LiSmCu2P2 (P-3m1, No. 164), free holes by HSE06 => thermoelectric power at 900 K and a carrier density of 1e+18 cm⁻³ -14 uV/K, thermoelectric power at 900 K and a carrier density of 1e+19 cm⁻³ -13 uV/K, thermoelectric power at 900 K and a carrier density of 1e+20 cm⁻³ -6 uV/K, thermoelectric power at 900 K and a carrier density of 1e+21 cm⁻³ 56 uV/K
Zr2NiP (P2_1/m, No. 11) by r2SCAN => Zr rms displacement from equilibrium along a, ⟨u_a²⟩^(1/2), at 298 K 0.062 angstrom, Zr rms displacement from equilibrium along b, ⟨u_b²⟩^(1/2), at 298 K 0.066 angstrom, rms thermal displacement of Zr atoms parallel to c at 298 K 0.064 angstrom, Ni rms displacement from equilibrium along a, ⟨u_a²⟩^(1/2), at 298 K 0.072 angstrom, Ni rms displacement from equilibrium along b, ⟨u_b²⟩^(1/2), at 298 K 0.066 angstrom, rms thermal displacement of Ni atoms parallel to c at 298 K 0.075 angstrom
Chevrel-phase Mo3Te4 by r2SCAN => a-axis thermal pressure coefficient at 300 K 1.1 MPa/K, temperature derivative of thermal pressure in the b direction at 300 K 1.1 MPa/K, compressive thermal stress along c per unit temperature rise in a fixed cell at 300 K 0.66 MPa/K
Na2S5 (Pnma) by r²SCAN + spin-orbit coupling => undoped Seebeck coefficient at 900 K in the density-of-states scattering model -142 uV/K
AlPS4 (I222, No. 23) by r²SCAN and r²SCAN+rVV10 => n (E ∥ a) 2.181, refractive index for light polarized along the b axis 1.866, refractive index for light polarized along the c axis 1.940
TeS (P1), holes by r²SCAN + spin-orbit coupling (remark: The undoped crystal's own electrons and holes change the coefficient by 10 μV/K or more up to 10¹⁸ per cm³ at 900 K, and the second set's often at heavier doping and lower temperature too. Those values hang on the gap, and on giving electrons and holes the same relaxation time. r2SCAN usually makes a gap too narrow. HSE06 gives these bands a gap of 1.33 eV) => thermoelectric power at 600 K and a carrier density of 1e+18 cm⁻³ 638 uV/K, thermoelectric power at 600 K and a carrier density of 1e+19 cm⁻³ 441 uV/K, thermoelectric power at 600 K and a carrier density of 1e+20 cm⁻³ 254 uV/K, thermoelectric power at 600 K and a carrier density of 1e+21 cm⁻³ 95 uV/K
Ca3SnTe4 (P4/mmm, No. 123), free holes by r²SCAN + spin-orbit coupling (remark: The undoped crystal's own electrons and holes change the coefficient by 10 μV/K or more up to 10¹⁸ per cm³ at 900 K, and the second set's often at heavier doping and lower temperature too. Those values hang on the gap, and on giving electrons and holes the same relaxation time. r2SCAN usually makes a gap too narrow. HSE06 gives these bands a gap of 0.86 eV) => thermoelectric power at 300 K and a carrier density of 1e+18 cm⁻³ 383 uV/K, thermoelectric power at 300 K and a carrier density of 1e+19 cm⁻³ 187 uV/K, thermoelectric power at 300 K and a carrier density of 1e+20 cm⁻³ 36 uV/K
ZnSiP (C2/m, No. 12), free holes by HSE06 + spin-orbit coupling => maximum S²σ/τ at 600 K for abs(S) ≥ 100 μV/K 11 ×10¹⁰ W/(m K² s), maximum S²σ/τ at 900 K for abs(S) ≥ 100 μV/K 26 ×10¹⁰ W/(m K² s)
wurtzite CuI, free carriers (electrons) by HSE06 + spin-orbit coupling => thermoelectric power at 600 K and a carrier density of 1e+18 cm⁻³ -375 uV/K, thermoelectric power at 600 K and a carrier density of 1e+19 cm⁻³ -188 uV/K, thermoelectric power at 600 K and a carrier density of 1e+20 cm⁻³ -59 uV/K
RbCdAuS2 (Pcca), holes by r²SCAN + spin-orbit coupling => thermoelectric power at 900 K and a carrier density of 1e+18 cm⁻³ 670 uV/K, thermoelectric power at 900 K and a carrier density of 1e+19 cm⁻³ 473 uV/K, thermoelectric power at 900 K and a carrier density of 1e+20 cm⁻³ 281 uV/K, thermoelectric power at 900 K and a carrier density of 1e+21 cm⁻³ 127 uV/K
CaMg3Si4O12 (C2, No. 5), T/K = 300 by r2SCAN => cubic anharmonicity of the forces at classical thermal amplitudes as a percentage of the harmonic term 13, four-phonon percentage of the total scattering rate of heat-carrying phonons 6, coherence contribution to lattice thermal conductivity in percent 10
CdZnSe2 (I-42d, No. 122), T/K = 300 by r²SCAN+rVV10 => 50% quantile of the κL-weighted phonon frequency distribution 29 cm-1, 90% quantile of the κL-weighted phonon frequency distribution 82 cm-1
CoMn2Ti2S8 (C2/m, No. 12), T/K = 600 by r2SCAN => median vg of heat-carrying phonons along the κ_max direction 2.4 km/s, median phonon lifetime (heat-carrying modes, κ_max direction) 2.0 ps
AlTi4N3 (P6_3/mmc, No. 194), free carriers (electrons) by r²SCAN + spin-orbit coupling (remark: The undoped crystal's own electrons and holes change the coefficient by 10 μV/K or more up to 10²¹ per cm³ at 300 K, up to 10²¹ at 600 K and up to 10²¹ at 900 K, and the second set's often at heavier doping and lower temperature too. Those values hang on the overlap, and on giving electrons and holes the same relaxation time. r2SCAN can close a real gap. HSE06 gives these bands no gap) => thermoelectric power at 600 K and a carrier density of 1e+18 cm⁻³ -30 uV/K, thermoelectric power at 600 K and a carrier density of 1e+19 cm⁻³ -30 uV/K, thermoelectric power at 600 K and a carrier density of 1e+20 cm⁻³ -34 uV/K, thermoelectric power at 600 K and a carrier density of 1e+21 cm⁻³ -56 uV/K
Sm(SeO3)Cl (Pnma), at 300 K by r2SCAN => median vg of heat-carrying phonons along the κ_max direction 2.3 km/s, median phonon lifetime (heat-carrying modes, κ_max direction) 4.9 ps
LiMg(NH3)2(BH4)3 (P6_3/m, No. 176) by r2SCAN => position of the strongest Raman peak 2404 cm-1, percentage share of the strongest Raman line in the spectrum's area 23, absolute Raman scattering efficiency of the strongest line 140 ×10⁻⁹ per cm per sr, total Raman efficiency S_tot 590 ×10⁻⁹ per cm per sr, directionally averaged high-frequency permittivity 2.43